Compound & Space group & Case & Method & Strain energy [meV atom⁻¹] & Average of the two in-plane principal stresses (tension taken as positive) [GPa] \\
\hline
Li8 O6 Sn1 & R-3 & +1% biaxial strain in the (10-10) plane & rigid-ion Morse (force field) & 1.077 & 1.952 \\
Cd2 Hg1 S3 & P3m1 & +2% biaxial strain in the (0001) plane, other dimensions held & DFT (PBE) & 6.897 & 2.233 \\
Mg1 O6 Zn5 & R3 & -2% biaxial strain in the (0001) plane & rigid-ion Morse (force field) & 5.603 & -3.967 \\
Co1 Ir1 & R-3m & -0.5% biaxial strain in the (0001) plane & MACE-MPA-0 (machine-learned potential) & 1.470 & -3.681 \\